Calculations on a Mn-on-Sn substitution in rutile stannic oxide (P4₂/mnm, tetragonal) (charge 0, spin 3/2, about D2h symmetry, nucleus: Sn with 6 O at 2.05 to 2.08 Å, 3.15 Å from the atom with the most spin, mean of 2 alike) with r2SCAN on HSE06 geometries (remark: the isotropic part lacks core polarization) yield an a_iso(¹¹⁹Sn) of -114 MHz and a ¹¹⁹Sn dipolar hyperfine coupling T (A∥ = a_iso + 2T) of -3.19 MHz.